At the LDA level, AlB2N3 (No. 119) (-0.5% isotropic strain within the (001) plane) shows an energy relative to the unstrained structure of 0.732 meV atom⁻¹ and an average in-plane stress (tensile positive) of -3.331 GPa.